Computed values

Crystal	Space group	Case	Functional	Volume [Å³ per atom]
HgCuAgGeS4	I-4, No. 82	-3% uniaxial strain parallel to [100]	PET-MAD-S 1.6 (machine-learned potential)	21
Al3SbAs2	P-3m1, No. 164	P-3m1 chemical order, 33% hetero-pairs	TM	19